First-principles data

Q: What does rev-vdW-DF2 give for CH3CH2O adsorbed on Mo(110) with an Cl precoverage of 8.9 nm⁻² (1.12 nm² cell) (remark: the layer rearranges into a higher form than its reference, and a lower one may exist)?
A: The nearest surface Mo distance from adsorbate O is 2.12 Å, the longest C–H bond in the adsorbed species is 1.10 Å, the d(C–C) in the adsorbate is 1.51 Å and the internal C-O bond length of the adsorbate is 1.47 Å.